Crystal  Symmetry  Case  Method  Remark  Result
cubic indium manganese copper fluoride In₂MnCuF₆  Fm3̄m  -  DFT (r2SCAN)  doubtful  average volume per atom 14 A^3/atom
cubic intermetallic TiCu₂Al  Fm3̄m  -  DFT (r2SCAN)  -  lowest zone-center optical phonon frequency (negative if imaginary) 144.4 cm-1
rhombohedral Li₂Cd₂PSb  R3m  -  RPA@r²SCAN  doubtful: it includes the strain energy of another functional's geometry  formation energy -0.5 eV per atom
NiAs-type MgTe  P6₃/mmc  +1.5% biaxial strain in the (0001) plane, other dimensions held  AM05  -  lowest zone-center optical phonon frequency (negative if imaginary) 89.92 cm-1; average high-frequency dielectric constant 9.071; isotropically averaged refractive index n(λ → ∞) 3.012; Δn (n_e − n_o) 0.017
rhombohedral scandium vanadium nitride ScVN₂  R3̄m  on the lattice of ScTiN2  PBEsol+DMFT  -  max. long-lived d moment (PM state) 0.662 μB; largest equal-time local magnetic moment of any d shell 1.843 μB; quasiparticle mass renormalization 1.791
monoclinic hafnium tin oxide HfSn₃O₈  Pm  -  DFT-PBEsol  -  avg. NN distance at the Sn site (5 neighbors) 2.061 Å
cubic aluminum gallium telluride AlGa₃Te₄  Pm3̄m  -  DFT-PBEsol  -  bulk modulus B_0 59 GPa
tetragonal calcium magnesium sulfide CaMgS₂  P4/mmm  +1.2% biaxial strain in the (001) plane  hybrid DFT (HSE06)  -  computed E_g^dir 3.155 eV; strain energy 2.601 meV atom⁻¹; mean in-plane stress σ_∥ (positive = tensile) 1.742 GPa